DFT results

Crystal; System; Functional; Remark; Result
substitutional Cu on an Ga site near the amorphous Al2O3/amorphous InGaZnO4 interface; at a depth of 0.5 Å in amorphous InGaZnO4 from interface 2, 5-fold coordinated by O; r2SCAN; "one site in one model; shallow levels aren't counted"; "stable charge with the Fermi level at the VBM of amorphous InGaZnO4 0.00 e; stable charge with the Fermi level at the CBM of amorphous InGaZnO4 -1 e"
C on O's site near the interface of amorphous SiO2 on amorphous InGaZnO4 (model 2); 1.7 Å into the amorphous SiO2 from interface 1; HISS; "one site in one model; shallow levels aren't counted; includes a wider rearrangement of the stack; a more oxidized form may be more stable"; stable charge with the Fermi level at the VBM of amorphous InGaZnO4 4 e